[rev-vdW-DF2] Mo1 Re1 Te4 (P6̄m2): density of states within about 0.2 eV of the Fermi energy = 0.639 states/eV per atom
[AM05] Ge2 Nb1 Si2 Ti3 (Pmmm): density of states within about 0.2 eV of the Fermi energy = 0.627 states/eV per atom
[AM05] Fe1 Pt1 (Pm3̄m) (remark: not the ground state): density of states within about 0.2 eV of the Fermi energy = 1.513 states/eV per atom, Fermi-surface average of v_F = 2.859 10⁵ m/s, spin polarization around the Fermi energy = -82.53 %, largest local spin magnetic moment μ_spin = 3.024 μB [experiment: Fe1 Pt1 (chemically ordered): ordered moment = 2.8 μB (for Fe, neutron diffraction)]
[LDA] B2 VRu (Pm-3m), -1% biaxial strain in the (001) plane: density of states within about 0.2 eV of the Fermi energy = 1.497 states/eV per atom, Fermi-surface average of v_F = 3.222 10⁵ m/s, strain energy = 2.583 meV/atom, mean biaxial stress (tension positive) = -3.002 GPa
[PBE] Ba2 O6 Sb1 Ta1 (P4/mmm): density of states within about 0.2 eV of the Fermi energy = 0.106 states/eV per atom
[r2SCAN] Co3 Ni1 Si4 (R3), +2.4% strain applied along the [0001] axis: density of states within about 0.2 eV of the Fermi energy = 0.386 states/eV per atom
[WC] Cu2 F3 (R3̄c): density of states within about 0.2 eV of the Fermi energy = 0.919 states/eV per atom, spin polarization around the Fermi energy = -99.06 %, largest local spin magnetic moment μ_spin = 0.401 μB
[r2SCAN] Cl1 N1 Sn2 (P4̄m2): density of states within about 0.2 eV of the Fermi energy = 0.244 states/eV per atom, Fermi-surface average of v_F = 4.188 10⁵ m/s